Calculated properties

When the etch step (*O)3Si(CH3) + HF(g) + H2O(g) → (*O)3SiF + CH4(g) + H2O(g) (HF replacing CH3, with H2O as the proton's relay) on amorphous SiO2 with 4.1 Si-CH3 per nm² (at a site where one Si atom starts bonded to O at 1.62, O at 1.64, O at 1.67, C at 1.85 Å, 1.45 nm² cell) is calculated with r2SCAN+rVV10 (remark: may include the release of crowding strain; one patch of a glass that a learned potential made; one site of one small amorphous model), the bond length of the newly formed Si–F bond in the product state is 1.58 angstrom.
We ran r2SCAN on a Zn atom (neighbours O at 1.89, 1.96 and 1.99 Å; nearest metal In at 2.78 Å; 1.56 Å from the defect) at an O vacancy (charge +1; the missing O was bonded to 1 In and 2 Zn; nearest metals Zn at 1.6 Å, In at 2.0 Å, Zn at 2.5 Å, Zn at 3.3 Å and Zn at 3.4 Å) in amorphous In-Ga-Zn-O (In:Ga:Zn = 2:1:3) (remark: not checked against measurements; a learned potential made the glass; the structure isn't a minimum in HSE06; it may ionize in a larger cell; the isotropic part lacks core polarization; this form is never the stable one in HSE06) and found that its isotropic HFCC of ⁶⁷Zn is 63.7 MHz, its principal ⁶⁷Zn HFCC (smallest in magnitude) is 55.2 MHz, its ⁶⁷Zn HFC tensor principal value of intermediate magnitude is 60.4 MHz and its principal ⁶⁷Zn HFCC (largest in magnitude) is 75.7 MHz.
We ran PBEsol ΔSCF on r2SCAN+rVV10 geometries on a Cl atom (in BCl; bonded to B) of reacted BCl3 (split into BCl (on Mo) and 2 × Cl (on Mo)) on bare Mo(110) surface (θ = 0.89 nm⁻²) (remark: its lab check passed, but had no case like this; other products may be lower) and found that its Cl 2p3/2 XPS peak position on a Fermi-referenced binding-energy scale calibrated with one measured line is 198.67 eV.
We ran r2SCAN ΔSCF on r2SCAN+rVV10 geometries on a C atom (in C5H5; bonded to H and 2 C, and to Ir of the surface; one of 5 alike) of the adsorbed product of the step RuCp2 → Ru(C5H5)* + C5H5* on Ir(111)-(2×2) with 0.25 ML of O in fcc sites (θ = 0.98 nm⁻²) (remark: not checked against measurements; the product may have lower forms) and found that its work-function-corrected C 1s BE shift (adsorbate-free surface Φ added) relative to C bonded to H, 2 C and Ru in gas-phase Ru(C5H5)2 is -0.29 eV, its initial-state part of the C 1s shift (relative to C bonded to H, 2 C and Ru in gaseous RuCp2, after adding the adsorbate-free surface's work function) is 2.18 eV and its final-state (screening) part of the C 1s shift (relative to C bonded to H, 2 C and Ru in gaseous RuCp2, after adding the adsorbate-free surface's work function) is -2.47 eV.
When the step c-[CH(O)CH2CH2CHCHCH](ad) → chd(ad) + O(ad) on the (10-15) facet of Ru (chd: 1,3-cyclohexadiene) is calculated with harmonic transition-state theory on optB88-vdW//rev-vdW-DF2 (remark: the same calculation in rev-vdW-DF2 missed its lab check on barriers), the log10(k_f/s⁻¹) at 200 °C is 10.1, the log10(k_f/s⁻¹) at 300 °C is 10.7, the log10(k_f/s⁻¹) at 400 °C is 11.1 and the log₁₀(k_−1/s⁻¹), reverse step, per site with θ = 1 for each reacting adsorbate, T = 300 °C is -2.0.
We ran PBE0-D3(BJ)//ωB97X-D3(BJ) on the gas-phase ion-pair formation e⁻ + iPr-amd → (CH3)2CHNC(CH3)N⁻ + iPr⁺ + e⁻ (parent molecule: the neutral radical of the N,N'-diisopropylacetamidinato ligand) (remark: not checked against measurements) and found that its 0 K thermochemical threshold energy is 8.62 eV.
When the gas-phase reaction GaH2F → GaH2 + F is calculated with a collision-limit estimate on PBE0-D3(BJ) (remark: not checked against measurements), the common logarithm of an upper bound on the high-pressure-limit rate constant in s⁻¹ at 200 °C is -42.6, the common logarithm of an upper bound on the high-pressure-limit rate constant in s⁻¹ at 300 °C is -32.2 and the common logarithm of an upper bound on the high-pressure-limit rate constant in s⁻¹ at 400 °C is -25.0.
We ran ωB97M-V//ωB97X-D3(BJ) on the gas-phase dissociation ZrF4(OMe2)⁺ (in loosely held pieces) → ZrF3(OMe2)⁺ + F (remark: not checked against measurements) and found that its dissociation energy D_0 is 2.18 eV.
When the vapor-phase conversion of Co(CH2CHCH2)(CO)3 and AlH3 into CoH(CO)3 and AlH2(CH2CHCH2) by exchange of ligands is calculated with ωB97M-V//ωB97X-D3(BJ) (remark: not checked against measurements), the enthalpy of reaction at 298 K is 41.6 kJ mol⁻¹, the reaction Gibbs free energy (T = 100 °C, p = 1 bar) is 24.4 kJ mol⁻¹, the reaction Gibbs free energy (T = 200 °C, p = 1 bar) is 19.4 kJ mol⁻¹, the reaction Gibbs free energy (T = 300 °C, p = 1 bar) is 14.2 kJ mol⁻¹ and the reaction Gibbs free energy (T = 400 °C, p = 1 bar) is 9.0 kJ mol⁻¹.
When a freestanding [100]-oriented nanowire, 2.35 nm in diameter, of cubic aluminium (Al) [Fm-3m, cubic] (109-atom repeat unit, axial transport at 300 K) is calculated with RPBE on rescaled r2SCAN geometries (remark: not checked against measurements; the k-mesh may miscount a channel), the ballistic electrical conductance for a chemical potential shift of -0.2 eV is 64.4 G₀, the ballistic electrical conductance for a chemical potential shift of -0.1 eV is 64.1 G₀, the ballistic electrical conductance for a chemical potential shift of +0.1 eV is 61.8 G₀ and the ballistic electrical conductance for a chemical potential shift of +0.2 eV is 58.9 G₀.
We ran r2SCAN+rVV10 on the reaction Si-O + H2O → Si-OH + H-O of one molecule with one Si-O bond in MgSiO3 glass (at a representative 1.61 Å Si–O bond, attacked Si coordinated by 4 O, leaving O by 1 Si and 3 Mg at 82°, 99° and 113° to the bond) (remark: not checked against measurements; a learned potential made the glass; other bonds change too; the search is unsure in glasses with a metal) and found that its energy of the molecular precursor state relative to the gas-phase molecule plus the empty glass is 0.03 eV.
When a C atom (bonded to H and 2 O, and to Si of the surface) of intact adsorbed HCOOH on clean C54-TiSi2(001) slab (θ = 0.64 nm⁻²) is calculated with r2SCAN ΔSCF on r2SCAN+rVV10 geometries (remark: not checked against measurements; the thin slab distorts; the surface is metastable, as it has a lower form), the C 1s core-level shift relative to C bonded to H and 2 O in gas-phase HCOOH, with the work function of the adsorbate-free surface added is -4.80 eV, the initial-state part of the C 1s shift (relative to C bonded to H and 2 O in gaseous HCOOH, after adding the adsorbate-free surface's work function) is -0.81 eV and the final-state (screening) part of the C 1s shift (relative to C bonded to H and 2 O in gaseous HCOOH, after adding the adsorbate-free surface's work function) is -3.99 eV.
When the N_O defect in tetragonal zirconium(IV) silicate (ZrSiO4) [I41/amd, tetragonal] (charge 0, spin 1/2, about Cs symmetry, nucleus: Zr with 7 O at 2.12 to 2.30 Å and 1 N at 2.19 Å, 2.19 Å from the atom with the most spin) is calculated with r2SCAN on HSE06 geometries, the ⁹¹Zr nuclear quadrupole coupling constant (NQCC) is -28.3 MHz and the net unpaired spin inside the atomic Voronoi polyhedron is -0.006 electrons.
We ran HSE06 on r2SCAN+rVV10 geometries on tetragonal (P42/nmc) Hf0.75Zr0.25O2 with uncompensated vacancies on 4.69% of the O sites (stress-free, one quasi-random Hf24Zr8O61 cell) (remark: not checked against measurements) and found that its E_HOMO − E_HOMO(polar Pca2_1 phase), anion-aligned is 0.02 eV and its conduction band edge relative to that of the polar Pca21 phase, with levels aligned at the anions is -0.08 eV.
When the reaction SOF4(g) + e⁻ → SF4(g) + O⁻(g) is calculated with PBE0-D3(BJ)//ωB97X-D3(BJ) (remark: not checked against measurements), the 0 K thermochemical threshold energy is 2.29 eV.
When Mo substituting for Ta in amorphous Ta50N32O18 (mean of the per-site values) is calculated with r2SCAN (remark: a learned potential made the glass), the net Bader charge of Mo is 0.68 e, the Mo Bader volume is 14.6 Å3, the Mo magnetic moment is 0.0 Bohr magnetons and the shortest Mo–X distance (X = any atom) is 2.08 angstrom.
We ran LAK + Landauer transport on the Mo impurity in the coherent twin boundary (Σ3 [1-10](111) symmetric tilt) of FCC Cu (on Cu sites, solute coverage 6.02 atoms/nm²) (remark: the same calculation in r2SCAN missed its lab check on pure metals' clean boundaries; the solute hardly binds there; the solute's site lies off the boundary plane; may not be converged) and found that its Δγ_GB (specific resistance change from the clean GB) is 1.28 fΩ m², its resistance–area product (RA) is 1.30 fΩ m², its mean reflection coefficient for electrons is 59.2 % and its ballistic Landauer conductance per unit area is 0.4548 ×10¹⁵ S/m².
When the [Cu(NH2OH)2(H2O)4]²⁺ complex in water (octahedral, doublet, ligand bound by 1 O on N and 1 amine N, protonated at O on N and amine N; ligand, in any protonation state: hydroxylamine) is calculated with B3LYP-D4/C-PCM with no outer waters, the O-H bond distance (most positive H) is 0.972 angstrom, the zero point energy E_ZP is 483.7 kJ mol⁻¹ and the copper coordination number (CN) is 6.
When scission of surface-bound Co(CO)2(NO) into surface-bound Co(CO)2 and NO on the Co/Si termination of CoSi(100) is calculated with r2SCAN+rVV10//rev-vdW-DF2 (remark: this method puts whole depositions too far uphill; the slab's lower magnetic state isn't used), the reaction energy E_rxn, non-interacting separate adsorbates is -0.02 eV.
When a Zn atom (bonded to 4 O at 1.95 to 2.01 Å) in amorphous In-Ga-Zn-O (In:Ga:Zn = 1:1:2) (quenched structure 3, no defects) is calculated with LAK on r2SCAN geometries (remark: such values missed their lab check; a learned potential made the glass), the ⁶⁷Zn C_Q is 14.3 MHz.
We ran r2SCAN ΔSCF on r2SCAN+rVV10 geometries on a Si atom (in C4H11NSi; bonded to 2 H and N, and to N of the surface) of the adsorbed product of the step N-SiH2(NEt2)* + H → N-SiH2(NEtCHMe)* + H2 (earlier: SiH2(NEt2)2 binds at N-H and loses NEt2 as HNEt2) on β-Si3N4(0001) with 6.0 NH2 and 6.0 NH per nm² (coverage 0.67 per nm²) (remark: its lab check passed, but had no case like this; the product may have lower forms) and found that its Si 2p3/2 XPS peak position on a binding-energy scale zeroed at the adsorbate-free surface's vacuum level and calibrated with one measured line is 105.14 eV, its ΔBE(Si 2p3/2) vs. the substrate peak is 0.47 eV, its initial-state component of the Si 2p3/2 binding energy shift with respect to the substrate line is 0.06 eV and its core-hole screening contribution to the Si 2p3/2 BE shift relative to the substrate signal is 0.41 eV.
We ran HSE06 on the Ge_Al defect in α-aluminium oxide (charge 0, spin 1/2, about C3 symmetry, nucleus: Al with 6 O at 1.84 to 1.98 Å, 2.85 Å from the atom with the most spin, mean of 3 alike) (remark: this charge is never the stable one; the isotropic part lacks core polarization) and found that its isotropic component of the aluminum-27 hyperfine interaction is -4.32 MHz and its ²⁷Al anisotropic hyperfine constant b (A∥ = a + 2b) is 0.46 MHz.
We ran ωB97M-V//ωB97X-D3(BJ) on the reactant complex of the gas-phase abstraction Pt(MeCp)(CH3)3 + OH → Pt(cyclo[C(CH2)CHCHCHCH])(CH3)3 + H2O (2S+1 = 2) (remark: not checked against measurements) and found that its enthalpy at 298 K with respect to the infinitely separated reactants is -17.2 kJ mol⁻¹.
We ran r2SCAN+rVV10 with HSE06 band edges on the Ru_Mo defect in molybdenite (molybdenum(IV) sulfide) [P63/mmc, hexagonal] (μ_i = μ_i(pure element) for every species) (remark: not checked against measurements) and found that its energy of defect formation with the Fermi level at the gap centre is 3.02 eV and its stable charge state q at midgap E_F is 0.00 e.
We ran CCSD(T)//ωB97X-D3(BJ) on electron-attachment-induced dissociation of gaseous GaF into F⁻ and a neutral gallium atom (remark: not checked against measurements) and found that its 0 K thermochemical threshold energy is 2.65 eV.
We ran ωB97X-D3(BJ) on the abstraction reaction Nb(CH3O)5 + H → Nb(CH3O)4(HCHO) + H2 in the gas phase and found that its length of the reacting C–H bond in the first reactant is 1.10 angstrom, its Mayer bond order of the first reactant's reacting carbon–hydrogen bond is 0.96, its q_Hirshfeld(Nb) in the first reactant is 1.00 e and its partial charge on the reacting carbon atom of the first reactant (Hirshfeld) is -0.03 e.
We ran optB88-vdW//rev-vdW-DF2 on the reaction CH3C* → CH3* + C* on N-terminated ε-TaN(10-11) (remark: not checked against measurements) and found that its reaction energy E_rxn, non-interacting separate adsorbates is 0.56 eV.
When an O atom (bonded to 4 In; 3.84 Å from the defect) at an O vacancy (charge +2; the missing O was bonded to 2 In and 1 Zn; nearest metals In at 2.1 Å, Zn at 2.2 Å, In at 2.6 Å, In at 3.3 Å and In at 3.4 Å) in amorphous In-Ga-Zn oxide (In:Ga:Zn = 10:1:1) is calculated with LAK on r2SCAN geometries (remark: such values missed their lab check; a learned potential made the glass), the ¹⁷O NMR quadrupolar coupling parameter C_Q is 2.07 MHz.
We ran PBEsol on rescaled r2SCAN geometries on a free-standing 1.19 nm diameter [10-10] nanowire of WC [P-6m2] (54 atoms per repeat, as W27C27) (remark: this method missed its lab check on elements' work functions) and found that its Φ is 4.48 eV.
We ran r2SCAN on the Nb_C defect in 4H-carborundum [P63mc, hexagonal] (polytype 4H, site C(k), defect charge +2, unpaired electrons: 1, Nb off-site after relaxation) and found that its Nb off-site displacement Δr is 0.96 angstrom.
We ran CCSD(T)//ωB97X-D3(BJ) on the gas-phase dissociative electron attachment e⁻ + TiCl2(OH)2 → TiCl(OH)2 + Cl⁻ (remark: not checked against measurements; some of this molecule's thresholds have a large triples correction) and found that its 0 K thermochemical threshold energy is 0.56 eV.
When the solution-phase oxidation by HO2⁻ of the Si–Ge linkage in SiH2(OH)–Ge(GeH3)3 (a cluster mimicking SiGe, with water as solvent) (stepwise oxidative pathway, 1 M etchant, 3 added explicit waters) is calculated with ωB97M-V/SMD//B3LYP-D4 (remark: this method missed its lab check), the reactant-complex free energy at 25 °C, referenced to the free reactants is -7.0 kJ mol⁻¹, the G(TS1) − G(separated reactants) for Si–O formation at 25 °C is 20.2 kJ mol⁻¹, the ΔG_IM relative to the sum of the isolated reactants (adduct intermediate, T = 25 °C) is -7.0 kJ mol⁻¹, the Gibbs free energy of TS2 (Ge–O bond formation, Si–Ge and O–O bond cleavage, H transfer) relative to the separated reactants at 25 °C is 12.1 kJ mol⁻¹ and the product-complex free energy at 25 °C, referenced to the free reactants is -445.8 kJ mol⁻¹.